Simulation summary

We ran DFT-r2SCAN on Fe14CoAl (space group Cmmm, No. 65) and found that its formation energy from the elements is -0.1 eV/atom.

We ran DFT-r2SCAN on Ba5AgP3 (space group P6_3/mcm, No. 193) and found that its atomic volume is 34 Å³ per atom.

When NaLiY3Te2Se3 (space group R3m, No. 160) is calculated with r²SCAN+rVV10, from the optical spectrum, the free-carrier plasma energy is 2.40 eV.

We ran DFT-r2SCAN on calcium antimonide (space group P-3m1, No. 164) (carriers: electrons, per-atom: 0.05) and found that its r2SCAN superconducting T_c for n-type doping of 0.05 electrons/atom is 0.0 K, its superconducting T_c from an anisotropic r2SCAN calculation with 0.05 extra electrons/atom is 0.0 K, its EPC constant λ at an n-type doping level of 0.05 electrons/atom (r2SCAN) is 0.30 and its logarithmic average phonon frequency ω_log at a doping of 0.05 electrons per atom in r2SCAN is 11.1 meV.